Simulation summary

| Compound | Symmetry | Functional | Result |
|---|---|---|---|
| SrNi2V2O8 | No. 110 | r2SCAN+U | C11 174 GPa; C12 72.8 GPa; C13 64.1 GPa; C33 149 GPa; C44 54.9 GPa; C66 49.7 GPa |
| CuCrHfSe4 | No. 74 | r2SCAN | C11 133 GPa; C12 44.7 GPa; C13 55.7 GPa; C22 124 GPa; C23 61.7 GPa; C33 108 GPa |
| Sr2ZnAl2 | No. 12 | r2SCAN | C46 -2.2 GPa |
| CaAcAl3O7 | No. 4 | r2SCAN | C46 3.9 GPa |